With PET-OMat-S (machine-learned potential), we obtain for Al₅In₂P₅Sb₂ [R3m] (+3% [112̄0] uniaxial strain) an energy relative to the unstrained cell of 5.622 meV/atom and a uniaxial stress, positive in tension of 2.414 GPa. With rMS-RPBEl, we obtain for Al₅Ni₄Ta [P4/mmm] a density of states within about 0.2 eV of the Fermi level of 0.404 states/eV per atom.